Calculated properties

We ran r2SCAN+rVV10 on triclinic Ni$_{2}$Mn$_{2}$O$_{8}$H$_{3}$ (#1) and found that its magnetic moment is 0.2 μB/atom.
When NbVF7 (Cmcm) is calculated with r2SCAN+U, the magnetic moment is 0.0 μB/atom.
When PtZnGa (P4/nmm) is calculated with r²SCAN, the theoretical density is 10.58 g/cm3, the atomization energy per atom is 3.86 eV atom⁻¹ and the density of states at the Fermi level is 0.373 per eV per atom.
We ran GGA-PBE on LaMnGe3 (Pm-3m) and found that its theoretical density is 6.53 g/cm3, its energy above the convex hull of competing phases is 229 meV per atom, its atomization energy per atom is 4.10 eV atom⁻¹ and its density of states at the Fermi level is 0.76 per eV per atom.
We ran r2SCAN+U on BeMoO4 (I-4) and found that its atomic volume is 19 Å^3/atom.
We ran r2SCAN+U on tetragonal MnMgK$_{2}$F$_{6}$ (#123) and found that its formation energy per atom is -3.3 eV atom⁻¹.
When rhombohedral Ho$_{3}$SbS$_{6}$ (#146) is calculated with HSE (remark: 4f levels left out), the calculated bandgap energy is 2.4 eV.
When Sr2GdRuO6 (I4/m) is calculated with r²SCAN, the magnetic moment is 0.0 μB/atom.